Computed values

CaF2 in Fm-3m, Mg on Ca's site; HSE06; (0/2-) charge transition level above the VBM 9.27 eV; (0/2-) charge transition level below the CBM 0.17 eV
diamond cubic Si in Fd-3m, Ni on Si's site; r²SCAN with HSE06 band edges (remark: further charges may be stable); ZPL (h⁺ capture at q = -1) 0.82 eV; reorganization energy for hole capture by the q = -1 defect 0.14 eV; mean phonon energy Eph for capture of a hole by the -1 charge state 36 meV; Huang–Rhys factor (lower bound) for hole capture in the -1 charge state 3.9; classical barrier for nonradiative hole capture in charge state -1 0.81 eV; Eem (radiative h⁺ capture, initial charge -1) 0.68 eV